Calculated properties

HSE06 gives YTiRuAg [P4mm] a volume of 18.8 Å³ per atom.
SevenNet-l3i5 (machine-learned potential) predicts that NaMgBN2 [I-4m2] (-0.75% uniaxial strain along [001]) has an energy relative to the unstrained cell of 0.161 meV/atom and a uniaxial stress, positive in tension of -0.451 GPa.
HSE06 gives LiBaBi [P4/nmm] a theoretical band gap of 0.67 eV.
SevenNet-0 (machine-learned potential) gives FeCuAl [P4/nmm] (remark: without LO-TO splitting) a highest zone-center phonon of 334 cm⁻¹.
EAM (force field) gives Cu3Al5 [P2/m] (remark: doubtful: it relaxed to a cell whose proportions differ from the given one's by over 8%) a volume of 15.0 Å³ per atom.
HSE06 gives Mg2Cd2HgTe5 [R3m] ((0001) biaxial strain, ε = -1.2%) a volume of 34.2 Å³ per atom.
HSE06 gives AlB2-type ZrB2 ((10-10) biaxial strain, ε = +0.5%) a theoretical band gap of 0.00 eV.
HSE06 predicts that Fe2Co3Ge [P-3m1] (-3% strain along [0001], no Poisson relaxation) has a density of states within about 0.2 eV of the Fermi level of 0.110 states/eV per atom, a spin polarisation near the Fermi level of 99.97 %, a largest spin moment on one atom of 3.308 μB, an energy relative to the unstrained cell of 14.36 meV/atom and a uniaxial stress, positive in tension of -13.55 GPa.
r2SCAN predicts that Cs2KAc3Te6 [C2/m] has a density of 5.342 g/cm³, a mean distance to the nearest neighbour of 3.462 Å, a lattice constant a of 8.480 Å, a lattice constant b of 14.69 Å, a lattice constant c of 9.191 Å and a β of the conventional cell of 107.9 °.
r2SCAN predicts that In2Ga2S5Se [C2] (-4.5% uniaxial strain along [100], other dimensions held) has an energy relative to the unstrained cell of 19.84 meV/atom and a uniaxial stress, positive in tension of -7.163 GPa.
r²SCAN+D3(BJ) gives AlIn2GaTe2SeS [Cm] a formation energy of -0.57 eV per atom.
MS2 gives NbIr [P4/mmm] a formation energy of -0.55 eV per atom.